Calculated properties

At the PBEsol level, Pd2CuGa (P4/mmm) (ε_biax = +1.6% in the (001) plane) shows a volume of 13.7 Å³/atom.